m-HfO₂, pair made of an interstitial hydrogen atom and an interstitial nitrogen atom (Hᵢ–Nᵢ), charge +1, spin 1/2, about C1 symmetry, nucleus: H with 1 N at 1.05 Å and 1 Hf at 2.48 Å, part of the defect, 1.05 Å from the atom with the most spin by HSE06 (remark: this charge is never the stable one) => weakest principal component of the ¹H hyperfine interaction 3.12 MHz, intermediate-magnitude principal value of the ¹H hyperfine tensor -53.9 MHz, largest-magnitude principal value of the ¹H hyperfine tensor -85.5 MHz
4H-SiC [P6₃mc], interstitial hydrogen atom (Hᵢ), 4H polytype, charge 0, spin 1/2, about C3v symmetry, nucleus: H with 3 Si at 1.94 Å and 3 C at 2.09 to 2.10 Å, part of the defect and with the most spin by HSE06 (remark: this charge is never the stable one) => weakest principal component of the ¹H hyperfine interaction 1054 MHz, intermediate-magnitude principal value of the ¹H hyperfine tensor 1054 MHz, largest-magnitude principal value of the ¹H hyperfine tensor 1054 MHz
Si2N2O [Cmc21], B on Si's site next to interstitial H, charge +1, spin 1/2, about C1 symmetry, nucleus: H with 1 N at 1.03 Å, part of the defect, 3.07 Å from the atom with the most spin by HSE06 => weakest principal component of the ¹H hyperfine interaction -1.46 MHz, intermediate-magnitude principal value of the ¹H hyperfine tensor -1.89 MHz, largest-magnitude principal value of the ¹H hyperfine tensor 3.99 MHz
monoclinic Ga₂O₃, pair made of a carbon-for-oxygen substitution and an interstitial hydrogen atom (C_O–Hᵢ), charge 0, spin 1/2, on the O site with 3 Ga at a mean 1.91 Å, about Cs symmetry, nucleus: H with 1 C at 1.08 Å, part of the defect, 1.08 Å from the atom with the most spin by HSE06 (remark: this charge is never the stable one) => weakest principal component of the ¹H hyperfine interaction -12.0 MHz, intermediate-magnitude principal value of the ¹H hyperfine tensor -40.3 MHz, largest-magnitude principal value of the ¹H hyperfine tensor -72.4 MHz
AlN, pair made of an interstitial hydrogen atom and an interstitial hydrogen atom (Hᵢ–Hᵢ), charge -1, spin 1/2, about C3v symmetry, nucleus: H with 3 Al at 1.75 to 1.76 Å, part of the defect, 2.22 Å from the atom with the most spin by HSE06 (remark: this charge is never the stable one) => weakest principal component of the ¹H hyperfine interaction 1.51 MHz, intermediate-magnitude principal value of the ¹H hyperfine tensor 1.51 MHz, largest-magnitude principal value of the ¹H hyperfine tensor 13.4 MHz
A-type La₂O₃, pair made of an interstitial hydrogen atom and an interstitial hydrogen atom (Hᵢ–Hᵢ), charge -1, spin 1/2, about C2 symmetry, nucleus: H with 6 O at 2.46 to 2.47 Å and 6 La at 2.71 to 2.77 Å, part of the defect and with the most spin by HSE06 (remark: this charge is never the stable one) => weakest principal component of the ¹H hyperfine interaction 1160 MHz, intermediate-magnitude principal value of the ¹H hyperfine tensor 1161 MHz, largest-magnitude principal value of the ¹H hyperfine tensor 1167 MHz
rutile TiO₂ [P4₂/mnm], pair made of an interstitial hydrogen atom and an interstitial hydrogen atom (Hᵢ–Hᵢ), charge 0, spin 1, about C1 symmetry, nucleus: H with 1 O at 0.98 Å and 1 Ti at 2.38 Å, part of the defect, 4.92 Å from the atom with the most spin by HSE06 => weakest principal component of the ¹H hyperfine interaction -1.09 MHz, intermediate-magnitude principal value of the ¹H hyperfine tensor -1.47 MHz, largest-magnitude principal value of the ¹H hyperfine tensor 2.55 MHz
GaAs, pair made of an arsenic monovacancy and an interstitial hydrogen atom (V_As–Hᵢ), charge +1, spin 1/2, about Cs symmetry, nucleus: H with 1 Ga at 1.60 Å, part of the defect, 2.79 Å from the atom with the most spin by HSE06 (remark: this charge is never the stable one) => weakest principal component of the ¹H hyperfine interaction 13.6 MHz, intermediate-magnitude principal value of the ¹H hyperfine tensor 14.6 MHz, largest-magnitude principal value of the ¹H hyperfine tensor 30.3 MHz
β-Si₃N₄, pair made of a boron-for-silicon substitution and an interstitial hydrogen atom (B_Si–Hᵢ), charge -1, spin 1/2, about C1 symmetry, nucleus: H with 3 N at 2.35 to 2.50 Å and 2 Si at 2.57 to 2.63 Å, part of the defect and with the most spin by HSE06 (remark: this charge is never the stable one) => weakest principal component of the ¹H hyperfine interaction 1353 MHz, intermediate-magnitude principal value of the ¹H hyperfine tensor 1355 MHz, largest-magnitude principal value of the ¹H hyperfine tensor 1358 MHz
quartz-type GeO₂, interstitial hydrogen atom (Hᵢ), charge 0, spin 1/2, about C1 symmetry, nucleus: H with 1 O at 0.98 Å, part of the defect, 2.82 Å from the atom with the most spin by HSE06 (remark: this charge is never the stable one) => weakest principal component of the ¹H hyperfine interaction 12.4 MHz, intermediate-magnitude principal value of the ¹H hyperfine tensor 18.6 MHz, largest-magnitude principal value of the ¹H hyperfine tensor 30.5 MHz
GaN, pair made of an iron-for-gallium substitution and an interstitial hydrogen atom (Fe_Ga–Hᵢ), charge +1, spin 5/2, about C3v symmetry, nucleus: H with 1 N at 1.01 Å and 1 Fe at 2.04 Å, part of the defect, 2.04 Å from the atom with the most spin by HSE06 => weakest principal component of the ¹H hyperfine interaction -11.0 MHz, intermediate-magnitude principal value of the ¹H hyperfine tensor -11.0 MHz, largest-magnitude principal value of the ¹H hyperfine tensor 15.4 MHz
alpha-Al₂O₃ [R3̄c], pair made of a fluorine-for-oxygen substitution and an interstitial hydrogen atom (F_O–Hᵢ), charge +1, spin 1/2, about C1 symmetry, nucleus: H with 2 Al at 1.93 to 2.02 Å, 5 O at 1.99 to 2.06 Å and 1 F at 2.01 Å, part of the defect and with the most spin by HSE06 (remark: this charge is never the stable one) => weakest principal component of the ¹H hyperfine interaction 1391 MHz, intermediate-magnitude principal value of the ¹H hyperfine tensor 1394 MHz, largest-magnitude principal value of the ¹H hyperfine tensor 1417 MHz
ordered Hf₀.₅Zr₀.₅O₂ [Pc], pair made of an interstitial hydrogen atom and an interstitial hydrogen atom (Hᵢ–Hᵢ), polar orthorhombic phase, Hf and Zr in alternate (001) planes, charge -1, spin 1/2, about C1 symmetry, nucleus: H with 1 H at 0.82 Å, 2 Zr at 2.10 to 2.53 Å and 1 Hf at 2.31 Å, part of the defect, 2.1 Å from the atom with the most spin by HSE06 (remark: this charge is never the stable one) => weakest principal component of the ¹H hyperfine interaction 139 MHz, intermediate-magnitude principal value of the ¹H hyperfine tensor 150 MHz, largest-magnitude principal value of the ¹H hyperfine tensor 174 MHz
alpha-quartz SiO₂, pair made of a nitrogen-for-oxygen substitution and an interstitial hydrogen atom (N_O–Hᵢ), charge -1, spin 1/2, about C1 symmetry, nucleus: H with 1 N at 1.08 Å, part of the defect and with the most spin by HSE06 (remark: this charge is never the stable one) => weakest principal component of the ¹H hyperfine interaction -6.34 MHz, intermediate-magnitude principal value of the ¹H hyperfine tensor -7.08 MHz, largest-magnitude principal value of the ¹H hyperfine tensor 72.4 MHz
Si, pair made of gold on a lattice site and an interstitial hydrogen atom (Au_Si–Hᵢ), charge +1, spin 1/2, about C1 symmetry, nucleus: H with 1 Si at 1.65 Å and 1 Au at 1.73 Å, part of the defect, 2.83 Å from the atom with the most spin by HSE06 => weakest principal component of the ¹H hyperfine interaction -11.2 MHz, intermediate-magnitude principal value of the ¹H hyperfine tensor -17.2 MHz, largest-magnitude principal value of the ¹H hyperfine tensor -21.0 MHz
ZnO, pair made of a zinc monovacancy and an interstitial hydrogen atom (V_Zn–Hᵢ), charge 0, spin 1/2, about C1 symmetry, nucleus: H with 1 O at 0.98 Å, part of the defect, 2.83 Å from the atom with the most spin by HSE06 => weakest principal component of the ¹H hyperfine interaction -3.00 MHz, intermediate-magnitude principal value of the ¹H hyperfine tensor -3.27 MHz, largest-magnitude principal value of the ¹H hyperfine tensor 6.54 MHz